Relaxed structures from a DFT study of interstitial H near the interface of orthorhombic Hf0.5Zr0.5O2(100) on amorphous Al2O3

They can include metastable forms and reference structures, such as a clean host or a free molecule. Learned potentials proposed many of the starting structures, and made any amorphous part.

A periodic cell (Al108HHf50O362Zr50, net moment 1 μB), relaxed in HSE06:
571
Lattice="11.3553 11.343 0 -11.2586 11.343 0 0 0 24.4208" pbc="T T T"
O -7.689 8.172 0.12
O 3.619 8.178 0.113
O -3.769 8.673 0.11
O 7.534 8.676 0.1
O -6.825 10.776 0.097
O 4.485 10.78 0.091
O -5.055 12.942 0.097
O 6.259 12.941 0.098
O -4.149 15.31 0.055
O 7.163 15.309 0.063
O 1.392 3.394 0.181
O -2.675 6.106 0.18
O 1.429 14.74 0.164
O -6.558 15.838 0.23
O 4.752 15.836 0.234
O -2.63 17.448 0.165
O -1.232 10.078 0.391
O 10.074 10.072 0.387
O -0.169 6.464 0.52
O -9.5 10.988 0.518
O 1.81 10.996 0.519
O -2.284 13.528 0.489
O 9.022 13.531 0.486
O -0.123 17.804 0.513
Zr -4.897 11.113 0.949
Zr 6.411 11.111 0.946
Zr 4.144 6.386 1.053
Zr -9.346 12.978 1.14
Zr 1.956 12.989 1.133
Zr -2.391 15.591 1.147
Zr 4.196 17.725 1.059
Zr -2.437 4.251 1.155
Zr -0.207 8.32 1.232
Zr -0.156 19.657 1.228
Hf 1.075 5.067 1.422
Hf 1.123 16.41 1.416
Hf -3.752 7.214 1.513
Hf -8.06 9.73 1.464
Hf 3.245 9.734 1.459
Hf -5.722 14.387 1.465
Hf 5.588 14.384 1.468
Hf -3.704 18.555 1.499
Hf -1.392 11.961 1.552
Hf 9.915 11.96 1.551
O -7.481 13.172 1.808
O 3.825 13.173 1.801
O -3.153 10.961 1.964
O 8.155 10.959 1.957
O -0.661 4.053 2.086
O 1.535 8.611 2.074
O -0.612 15.395 2.077
O 1.585 19.951 2.073
O -5.382 6.192 2.25
O 5.927 6.187 2.233
O -1.857 7.925 2.423
O -1.809 19.268 2.413
O 0.412 1.144 2.491
O 2.796 5.647 2.52
O -6.221 10.217 2.465
O 5.084 10.219 2.459
O 0.462 12.487 2.489
O 2.845 16.988 2.521
O -3.954 14.757 2.561
O 7.354 14.759 2.572
O -7.452 8.004 2.743
O 3.853 8.005 2.731
O -5.208 12.563 2.708
O 6.101 12.564 2.704
O 1.621 3.405 2.795
O -2.944 5.671 2.808
O 1.671 14.747 2.781
O -2.894 17.014 2.791
O -0.753 10.291 2.871
O -0.707 21.636 2.871
O 0.381 6.414 3.101
O -4.205 8.552 3.107
O 7.099 8.552 3.093
O 2.648 10.949 3.115
O -8.66 10.954 3.113
O 0.43 17.758 3.093
O -1.863 13.121 3.209
O 9.442 13.121 3.209
O -6.379 15.3 3.213
O 4.931 15.298 3.217
Zr -2.507 9.652 3.715
Zr 8.793 9.653 3.705
Zr -6.91 11.973 3.726
Zr 4.394 11.978 3.723
Zr -0.161 2.89 3.784
Zr 2.111 7.43 3.787
Zr -0.112 14.234 3.776
Zr 2.161 18.769 3.791
Zr -4.714 5.125 3.87
Zr -4.668 16.472 3.858
Hf 3.074 4.084 4.115
Hf -1.42 6.363 4.085
Hf -5.974 8.641 4.095
Hf 5.329 8.646 4.083
Hf -10.505 10.893 4.101
Hf 0.804 10.894 4.101
Hf -3.7 13.183 4.077
Hf 7.606 13.188 4.082
Hf 3.119 15.428 4.111
Hf -1.373 17.708 4.071
O -3.572 11.114 4.634
O 7.736 11.12 4.626
O -8.063 13.366 4.631
O 3.237 13.367 4.624
O -1.289 4.335 4.683
O -5.835 6.613 4.728
O 5.456 6.615 4.704
O 0.957 8.861 4.654
O -1.241 15.682 4.665
O 1.013 20.205 4.654
O 0.156 1.28 5.125
O 2.418 5.826 5.12
O -2.083 8.096 5.091
O -6.606 10.383 5.114
O 4.697 10.388 5.108
O 0.2 12.624 5.123
O 2.468 17.168 5.122
O -2.036 19.442 5.08
O -4.319 14.876 5.179
O 6.989 14.879 5.203
O 1.322 3.544 5.416
O -3.197 5.82 5.404
O -7.736 8.111 5.394
O 3.563 8.12 5.378
O -0.923 10.364 5.444
O -5.444 12.633 5.377
O 5.858 12.64 5.366
O 1.366 14.889 5.403
O -3.157 17.169 5.375
O -0.867 21.706 5.445
O -0.167 6.574 5.809
O -4.667 8.853 5.81
O 6.636 8.86 5.789
O -9.198 11.091 5.825
O 2.099 11.093 5.826
O -2.409 13.373 5.823
O 8.896 13.376 5.829
O -6.907 15.64 5.841
O 4.397 15.642 5.835
O -0.121 17.918 5.801
Zr -2.555 4.075 6.43
Zr 4.228 6.36 6.406
Zr -0.298 8.625 6.408
Zr -4.792 10.893 6.392
Zr 6.509 10.898 6.385
Zr -9.297 13.123 6.402
Zr 2 13.128 6.402
Zr -2.511 15.424 6.409
Zr 4.289 17.693 6.421
Zr -0.249 19.968 6.404
Hf 0.967 5.144 6.727
Hf -3.546 7.409 6.735
Hf -8.046 9.69 6.741
Hf 3.257 9.693 6.737
Hf -1.277 11.956 6.723
Hf 10.026 11.951 6.73
Hf -5.764 14.211 6.744
Hf 5.53 14.212 6.75
Hf 1.01 16.484 6.721
Hf -3.496 18.76 6.706
O -0.723 3.995 7.32
O -5.22 6.252 7.294
O 6.076 6.264 7.255
O 1.535 8.594 7.299
O -2.99 10.828 7.318
O 8.314 10.82 7.304
O -7.473 13.057 7.307
O 3.827 13.057 7.294
O -0.682 15.334 7.304
O 1.583 19.94 7.303
O 0.469 1.099 7.727
O 2.73 5.668 7.702
O 0.506 12.456 7.73
O 2.774 17.013 7.707
O -1.783 7.952 7.767
O -6.255 10.198 7.79
O 5.049 10.198 7.783
O 7.301 14.75 7.794
O -3.996 14.751 7.752
O -1.735 19.289 7.751
O -2.845 5.657 8.029
O -7.404 7.947 8.014
O 3.896 7.952 8
O -0.658 10.203 8.035
O -5.113 12.489 8.041
O 6.181 12.491 8.018
O 1.653 14.736 8.048
O -2.812 17.012 7.982
O -0.616 21.541 8.043
O 1.621 3.381 8.057
O 0.383 6.322 8.441
O 7.17 8.51 8.443
O 0.429 17.644 8.443
O -4.133 8.525 8.464
O -8.608 10.803 8.5
O 2.69 10.804 8.492
O -1.849 13.11 8.48
O 9.467 13.11 8.47
O -6.351 15.317 8.489
O 4.933 15.339 8.472
Zr -0.176 2.84 9.033
Zr 2.123 7.382 9.008
Zr -6.859 11.908 9.048
Zr 4.436 11.901 9.043
Zr -0.145 14.201 9.049
Zr -4.63 16.493 9.009
Zr 2.171 18.721 9.008
Zr -4.667 5.114 9.052
Zr -2.451 9.711 9.077
Zr 8.84 9.703 9.08
Hf -10.475 10.802 9.299
Hf 0.831 10.814 9.301
Hf -1.374 17.726 9.346
Hf 3.112 3.983 9.378
Hf -1.4 6.38 9.379
Hf -5.92 8.559 9.405
Hf 5.388 8.551 9.399
Hf -3.645 13.185 9.419
Hf 7.634 13.199 9.403
Hf 3.143 15.35 9.37
O 5.373 6.518 9.83
O -5.897 6.529 9.859
O 0.945 8.816 9.926
O 3.251 13.306 9.921
O 1 20.145 9.928
O -3.587 11.159 9.982
O 7.723 11.153 9.953
O -8.037 13.287 9.954
O -1.182 15.706 9.991
O -1.007 4.409 10.066
O 2.447 5.716 10.226
O 2.488 17.086 10.241
O 0.208 1.179 10.302
O 0.25 12.531 10.304
O -4.215 14.929 10.332
O -2.021 8.106 10.423
O -1.948 19.451 10.41
O -6.544 10.321 10.508
O 4.741 10.288 10.497
O 6.781 14.84 10.47
O -3.188 17.223 10.54
O -3.217 5.82 10.607
O -0.996 10.427 10.633
O 10.326 10.417 10.645
O 1.368 3.444 10.74
O 3.519 8.04 10.664
O -7.76 8.051 10.674
O 5.765 12.599 10.691
O -5.507 12.686 10.73
O 1.357 14.818 10.71
O -4.518 8.883 11.028
O 6.797 8.882 10.994
O 8.912 13.276 11.134
O -0.171 6.658 11.193
O -9.181 10.91 11.196
O 2.126 10.927 11.189
O -2.36 13.365 11.159
O -6.895 15.568 11.236
O 4.33 15.591 11.232
O -0.131 17.953 11.175
Zr -2.698 3.944 11.484
Zr -9.373 12.886 11.536
Zr 1.947 12.905 11.527
Zr 4.083 6.267 11.642
Zr -2.633 15.497 11.647
Zr 4.157 17.609 11.647
Zr -0.188 20.078 11.648
Zr -0.24 8.763 11.659
Zr 6.517 10.842 11.684
Zr -4.785 10.865 11.71
Hf 0.766 5.039 11.838
Hf -3.443 7.434 11.945
Hf 0.858 16.396 11.883
Hf -3.385 18.75 11.956
Hf -7.909 9.531 12.119
Hf 3.39 9.531 12.107
Hf 5.439 14.1 12.13
Hf 10.078 11.908 12.194
Hf -1.233 11.966 12.167
Hf -5.947 14.063 12.241
O 5.892 6.84 12.333
O -5.359 6.782 12.376
O -0.805 15.475 12.646
O -0.916 4.236 12.732
O 2.299 5.946 12.703
O -2.865 10.695 12.711
O 8.452 10.659 12.707
O 3.482 13.345 12.731
O 2.396 17.288 12.73
O 1.505 8.554 12.794
O -7.858 13.312 12.79
O 1.562 19.881 12.797
O 0.368 1.677 12.912
O 0.444 12.996 12.92
O -4.166 14.712 12.958
O 7.144 14.781 12.982
O -0.183 10.37 13.116
O -2.953 17.041 13.091
O -1.581 19.422 13.124
O -0.121 21.7 13.118
O -1.62 8.104 13.153
O -6.094 9.78 13.181
O 5.205 9.783 13.175
O -5.169 12.244 13.223
O 6.19 12.265 13.177
H -1.962 5.373 13.305
O -2.874 5.759 13.29
O -7.472 7.692 13.435
O 3.806 7.688 13.428
O 7.386 8.235 13.833
O -3.909 8.261 13.823
O -1.89 2.006 13.886
Al -0.355 3.008 13.949
O 1.341 3.894 13.903
Al -5.669 7.808 13.895
Al 5.619 7.796 13.884
O -8.425 10.435 13.908
O 2.883 10.447 13.892
O -1.824 13.326 13.896
Al -0.285 14.336 13.934
O 1.418 15.228 13.9
Al 2.091 7.166 14.042
Al -2.632 9.527 14.077
Al 8.663 9.492 14.081
O -6.874 15.147 14.144
O 4.461 15.189 14.118
Al 2.161 18.507 14.054
Al 2.855 2.914 14.199
Al 1.212 9.935 14.194
Al 2.963 14.267 14.159
Al 1.262 21.253 14.207
Al -3.335 14.073 14.356
Al 7.971 14.128 14.362
O 0.285 6.397 14.516
O 0.364 17.724 14.475
Al -3.585 17.093 14.738
Al -1.08 18.697 14.736
O -5.373 6.101 14.828
O 5.919 6.079 14.789
Al -1.114 7.423 14.8
Al 6.465 11.697 14.816
Al -3.641 5.79 14.932
Al -4.86 11.673 14.853
Al -7.089 9.947 15.023
Al 4.23 9.958 14.996
Al 4.459 5.181 15.202
Al 4.517 16.53 15.206
O 2.741 5.823 15.345
O 1.579 8.444 15.288
O -3.532 10.55 15.275
O 7.776 10.55 15.251
O 1.643 19.77 15.296
Al 0.955 4.976 15.415
O -1.273 9.112 15.424
O -3.169 15.491 15.402
Al 1.02 16.311 15.4
O 2.802 17.17 15.363
O -1.221 20.392 15.391
O -3.193 4.161 15.479
O -6.015 8.536 15.498
O 5.269 8.525 15.485
O -4.248 13.153 15.493
O 7.07 13.172 15.483
O 2.421 13.468 15.533
O -0.503 3.868 15.612
O -10.531 10.972 15.642
O 0.797 11.003 15.636
O -8.977 13.471 15.563
O -0.451 15.223 15.578
O -2.338 17.941 15.729
O -2.365 6.667 15.811
O -6.247 11.328 15.814
O 5.082 11.332 15.788
O -8.062 9.93 16.54
O 3.255 9.946 16.519
Al -9.641 12.261 16.528
Al 1.735 12.274 16.496
Al -0.268 10.007 16.6
Al -1.891 15.355 16.639
Al -0.249 21.303 16.586
Al -1.91 3.957 16.72
Al 2.22 8.654 16.945
Al 8.202 10.301 16.946
O 4.433 4.905 16.955
Al 6.114 8.15 16.993
Al -5.174 8.163 17.012
Al -3.079 10.317 16.969
O 4.495 16.253 16.961
Al 2.257 19.984 16.959
O 1.164 5.245 17.237
Al -3.924 13.343 17.189
Al 7.381 13.336 17.183
O 1.212 16.574 17.226
O -2.227 2.306 17.335
O 7.851 8.625 17.316
O -2.173 13.692 17.259
O -4.63 6.456 17.413
O -3.447 8.651 17.369
O 9.801 10.88 17.434
O -4.616 17.807 17.426
Al 2.916 5.674 17.491
O -1.479 10.935 17.453
Al -6.977 11.011 17.5
Al 4.356 11.012 17.481
Al 2.964 17.007 17.485
Al -2.73 6.904 17.728
O 7.334 11.638 17.734
O 0.54 12.752 17.739
Al -2.707 18.226 17.671
O 0.432 1.353 17.789
O 3.096 7.395 17.769
O 0.729 9.188 17.813
O -3.94 11.653 17.767
O 2.852 11.991 17.848
O 3.13 18.725 17.785
O 0.76 20.509 17.813
O -5.966 9.424 17.936
O 5.354 9.431 17.925
O -8.484 11.99 17.851
O -4.814 14.579 17.878
O 6.498 14.573 17.888
Al -5.327 16.21 17.908
Al 5.988 16.206 17.917
O -2.281 5.088 18.021
O -2.275 16.427 17.984
Al -1.127 12.583 18.172
O -0.965 7.174 18.291
Al 10.121 12.487 18.297
O -0.934 18.493 18.263
Al 0.221 5.871 18.614
Al 0.257 17.192 18.598
O -6.203 11.655 19
O 5.11 11.654 19.004
Al -9.624 12.432 19.184
Al 1.695 12.426 19.168
O 3.109 5.357 19.309
Al 0.058 8.359 19.32
O 3.149 16.685 19.307
Al 0.085 19.677 19.306
Al 6.936 11.468 19.448
O 1.23 7.021 19.49
Al -4.375 11.45 19.476
O 1.252 18.338 19.496
Al -6.318 9.216 19.617
Al 5.01 9.235 19.613
O -3.322 6.818 19.727
O -5.402 16.288 19.675
O 5.91 16.288 19.681
O -3.278 18.151 19.722
O -1.102 2.15 19.808
O 1.679 2.849 19.754
O -0.435 4.759 19.811
Al 3.065 7.258 19.767
O -8.093 9.194 19.847
O 3.232 9.212 19.847
O -1.085 13.431 19.762
O 1.714 14.179 19.754
O -0.418 16.06 19.767
Al 3.096 18.583 19.767
O -6.316 7.476 19.869
O 5 7.494 19.867
O 8.875 11.552 19.938
Al -2.251 5.146 19.978
O -10.779 11.189 19.999
O 0.526 11.187 19.977
Al -2.225 16.478 19.954
O -2.533 11.499 20.089
O -1.434 20.249 20.14
O -1.466 8.913 20.156
O -3.192 3.721 20.33
Al 3.05 3.891 20.252
Al 6.307 6.465 20.345
O -6.817 14.185 20.342
O 4.495 14.18 20.34
O -3.144 15.037 20.313
Al 3.09 15.221 20.252
Al 0.098 3.221 20.435
Al -4.998 6.463 20.356
O -4.917 10.021 20.365
O 6.429 10.041 20.356
Al -6.817 12.428 20.449
Al 4.48 12.425 20.445
O -4.476 12.982 20.363
O 6.876 12.979 20.363
Al 0.112 14.525 20.405
O -8.497 11.884 20.509
O 2.805 11.889 20.505
Al -4.993 14.73 20.481
Al 6.323 14.728 20.488
Al -2.683 13.304 20.643
Al 8.656 13.347 20.641
Al -1.071 10.609 20.672
Al 10.255 10.586 20.667
Al -9.252 10.239 20.753
Al 2.058 10.245 20.753
O 0.834 8.946 20.985
O 0.863 20.287 20.976
Al -2.353 19.039 21.147
Al -2.395 7.711 21.158
O -1.991 6.006 21.582
O -1.938 17.333 21.563
O 3.042 7.178 21.811
O 3.081 18.515 21.813
O 2.506 4.304 21.944
O 2.546 15.635 21.941
O -3.568 8.718 22.043
O 7.741 8.713 22.035
O -6.264 11.644 21.973
O 5.042 11.647 21.964
O 0.221 2.77 22.142
O -4.888 6.26 22.091
Al -4.994 10.298 22.117
Al 6.314 10.308 22.11
O 0.243 14.094 22.117
O -4.842 17.606 22.082
O -5.033 14.876 22.291
O 6.284 14.867 22.299
Al 0.268 8.127 22.42
O -8.524 10.093 22.422
O 2.784 10.102 22.422
O -1.009 10.569 22.424
O 10.271 10.569 22.417
O -2.536 13.412 22.41
O 8.788 13.41 22.41
O 0.514 17.696 22.449
Al 0.317 19.453 22.413
O 0.466 6.369 22.452
O -6.011 8.89 22.569
O 5.297 8.899 22.553
Al 2.125 5.914 22.651
Al 2.173 17.244 22.652
Al -7.714 8.55 22.812
Al 3.595 8.559 22.806
Al 1.795 2.988 22.932
O -1.443 7.995 22.91
Al 1.818 14.319 22.915
O -1.396 19.327 22.895
Al -4.712 7.783 23.125
Al 6.591 7.786 23.112
Al -7.624 11.482 23.113
Al 3.684 11.488 23.111
Al -1.245 6.008 23.308
Al -1.202 17.341 23.293
Al -1.12 2.475 23.428
Al -2.467 9.584 23.418
Al 8.838 9.578 23.409
O -3.891 10.864 23.407
O 7.419 10.867 23.396
O -8.53 12.945 23.4
O 2.767 12.946 23.388
Al -3.977 13.848 23.398
Al -1.087 13.811 23.425
Al 7.35 13.843 23.41
Al -5.204 16.333 23.413
Al 6.107 16.327 23.42
O -1.268 4.23 23.79
O 0.809 8.944 23.846
Al 0.239 10.682 23.83
O -1.224 15.567 23.782
O 0.852 20.283 23.834
Al 0.281 22.02 23.826
O -0.176 1.092 24.238
O -0.125 12.441 24.239
O -5.38 6.684 24.348
O 5.921 6.69 24.336
O 2.422 5.831 24.378
O 2.475 17.171 24.378
